DFT results

* wurtzite BeO [P63mc]: r²SCAN theoretical band-gap energy 8.53 eV [measured: band gap 10.4 eV]
* rock-salt InN: PBEsol Hill shear modulus 104.8 GPa, aggregate Young's modulus Y (VRH) 263.1 GPa, c11 286.8 GPa, c12 126.1 GPa, c44 125.1 GPa, frequency of the highest optical mode at Γ in the computed cell 478.3 cm^-1
* Pt₂Sr [Fd3̄m, #227]: r²SCAN volume per atom 19.9 A^3/atom
* TiHfN [Pmn2₁, #31]: PBEsol (remark: without LO-TO splitting) highest-frequency Γ mode without LO–TO splitting 600 cm^-1